According to BEEF-vdW, a tetragonal WPt₅Cu₄(101) slab [P4/mmm] (d_slab = 10.9 Å) has a work function of 5.20 eV.
According to DFT-PBEsol, a tetragonal Hf₄SiP(101) slab [P4/mcc] (d_slab = 10.1 Å) has a work function of 3.47 eV.
According to DFT-r2SCAN, a (100)-oriented slab of CeCoGeH (around 10 Å in thickness) has a work function of 3.27 eV.
At the DFT-HSE06 level, a (11-20)-oriented slab of ScInAl (approximately 14 Å thick, with Cd on the outermost Al sites) shows a work function of 4.36 eV.